Computed values

| compound | system | functional | Bader charge of the reacting Cu atom at the transition state [e] | Bader charge of the reacting C atom at the transition state [e] | Bader charge of the reacting S atom at the transition state [e] |
|---|---|---|---|---|---|
| bare Cu(111) | reaction 2 CH3SO3* → C2H6SO3* + SO3* at a full inhibitor layer of methanesulfonic acid (bound by MeSO3H → CH3SO3* + ½ H2; 5.4 per nm²), 1.48 nm² cell | r2SCAN+rVV10 | 0.19 | 0.16 | 2.69 |